Formula; Case; Method; Mean Bader charge of Be [e]; Mean Bader charge of Hf [e]; Mean Bader charge of Zr [e]; Mean Bader charge of O [e]
Be-doped monoclinic Hf₀.₅Zr₀.₅O₂ (P21/c) with Be on 3.12% of cation sites and charge-compensating vacancies on 1.56% of O sites; in-plane cell vectors of the polar phase's (001) plane scaled by +2% biaxial strain, own orientation of lowest energy, one special quasi-random Zr₁₆Hf₁₅BeO₆₃ cell; r²SCAN+rVV10; 1.76; 2.72; 2.68; -1.36